The (011) facet of orthorhombic V5GaC2 [Immm] was studied in r²SCAN+rVV10, where its work function equals 4.03 eV.
Within r2SCAN, the (310) facet of antiperovskite Ti3InN is found to have a work function of 3.73 eV.
The (001) facet of orthorhombic BiZr4Te3 [Pmmn] was studied in r2SCAN, where its work function equals 3.85 eV.
The (01-18) facet of rhombohedral Sc3S2 [R-3m] was studied in r2SCAN, where its work function equals 3.05 eV.
Within r2SCAN, the (211) facet of cubic Co2RuGa [Fm-3m] is found to have a work function of 4.39 eV.
The (01-15) facet of rhombohedral Mn3Co4Ge [R-3m] was studied in r2SCAN, where its work function equals 4.15 eV.
The (010) facet of orthorhombic Cu3Zn2Al [Cmmm] was studied in r2SCAN, where its work function equals 4.86 eV.
Within r2SCAN, the (01-12) facet of rhombohedral ScSnO2 [R-3m] is found to have a work function of 3.83 eV.
Within r²SCAN+rVV10, the (111) facet of tetragonal BaSnSb2 [I4/mcm] is found to have a work function of 3.52 eV.
Within r2SCAN, the (101) surface of CaZr2Ir2 [I4/mmm] is found to have a work function of 2.83 eV.
The (121) surface of ScCrC2 [Pmmn] was studied in r2SCAN, where its work function equals 3.73 eV.
Within r2SCAN, the (100) facet of orthorhombic PbO2 [Pnma] is found to have a work function of 7.15 eV.
The (021) facet of orthorhombic Hf2CuGe4 [Cmcm] was studied in r²SCAN+rVV10, where its work function equals 4.65 eV.
Within r²SCAN+rVV10, the (011) surface of Sc4SiTe3 [P2/c] is found to have a work function of 3.43 eV.
Within r2SCAN, the (130) facet of orthorhombic La2Pd4Cu3 [Cmce] is found to have a work function of 3.40 eV.
The (112) facet of tetragonal TbMn2Ge2 [I4/mmm] was studied in r2SCAN, where its work function equals 4.20 eV.
The (010) facet of orthorhombic Y3As2S [Immm] was studied in r²SCAN+rVV10, where its work function equals 2.92 eV.
Within r2SCAN, the (10-10) facet of hexagonal Ti4SnN3 [P63/mmc] is found to have a work function of 3.18 eV.
The (10-12) facet of hexagonal AlZr3N2 [P63/mmc] was studied in r2SCAN, where its work function equals 3.26 eV.
Within r²SCAN+rVV10, the (100) facet of tetragonal MgAl [P4/mmm] is found to have a work function of 3.97 eV.
Within r²SCAN+rVV10, the (10-10) facet of hexagonal Zr6CuBi2 [P-62m] is found to have a work function of 3.88 eV.
The (001) facet of triclinic Ni7PdSn8 [P-1] (non-spin-polarized) was studied in r2SCAN, where its work function equals 4.59 eV.
The (10-11) facet of rhombohedral Ga3Te [R-3m] was studied in r²SCAN+rVV10, where its work function equals 4.39 eV.
Within r²SCAN+rVV10, the (110) facet of C11b MoSi2 is found to have a work function of 4.17 eV. When MoSi2 (I4/mmm) is measured, the work function is 4.73 eV.